Crystal & Space group & System & Theory & Remark & Result \\
\hline
beta-Si3N4 & #176 & pair made of a Si antisite on the N site and an interstitial O atom & r2SCAN meta-GGA & Si_N–O_i(+3) can rearrange into a lower defect; the host may rearrange around Si_N–O_i(+3); Si_N–O_i can rearrange into a lower defect & metastable (3+/2+) triple donor level above the valence band 0.44 eV \\
alpha-quartz SiO2 & #154 & pair made of an As-on-Si substitution and a C-on-O substitution & HSE06 hybrid DFT & As_Si–C_O can rearrange into a lower defect; the host may rearrange around As_Si–C_O(+2) & metastable (3+/2+) triple donor level above the valence band 0.35 eV; metastable (3+/2+) triple donor level below the conduction band 7.43 eV \\